First-principles data

tetragonal Fe3Co4Si (I4/mmm, tetragonal), neutral Co vacancy, 32-atom host supercell / DFT (r2SCAN) / density of states within about 0.4 eV of the Fermi level 0.310 states/eV per atom / spin polarisation near the Fermi level -5.61 % / net spin moment of the cell 60.36 μB / largest spin moment on one atom 3.166 μB
orthorhombic V5Ni (Cmmm, orthorhombic) / DFT-PBEsol / volume 12.4 Å³/atom
orthorhombic ordered Sr0.25Ca0.75Se (Imma, orthorhombic) / SOGGA / volume 26.3 Å³/atom
tetragonal AuAg2In (I-4m2, tetragonal), Hg atom occupying an In lattice site, 1 of 8 replaced / hybrid DFT (HSE06) / substitution energy 0.34 eV